First-principles data

With DFT (PBEsol), we obtain for Sn2SeTe (C2/m) a mean bond length between the Sn site and its 6 nearest neighbours of 3.063 angstrom.

With vdW-DF-cx, we obtain for Sr2CaZr2O7 (I4mm) a calculated band gap E_g of 3.0 eV.

Calculations on InGa2AlO6 (Cm) with RPBE yield an effective mass of electrons of 0.25 mₑ.

Calculations on BaHg (Pm-3m) ((001) biaxial strain, ε_∥ = +2%, ε_⊥ = 0) with PBE+D4 yield a density of states within about 0.2 eV of the Fermi energy of 0.719 states/eV per atom, a mean carrier speed at the Fermi energy of 6.455 10⁵ m/s and a mean in-plane stress σ_∥ (positive = tensile) of 1.161 GPa.